[LAK ΔSCF on r2SCAN geometries] amorphous InGaZnO4 with a low mass density of 5.53 g cm⁻³, In atom (with a share of the trapped electrons; neighbours O at 2.07, 2.19 and 2.23 Å; nearest metal In at 2.93 Å; 2.23 Å from the defect) at an O vacancy holding one H (charge -1; as H on metal; the missing O was bonded to 3 In and 1 Ga; nearest metals Ga at 2.0 Å, In at 2.2 Å, In at 2.3 Å, In at 2.7 Å and In at 3.0 Å) (remark: not checked against measurements; a learned potential made the glass; metals trap two of the electrons, and in HSE06 such forms are almost never as stable as charge +1; without the cell's charged background, about 0.2 eV higher per unit of positive charge): ΔBE(In 3d) relative to the In mean in the defect-free film = 0.02 eV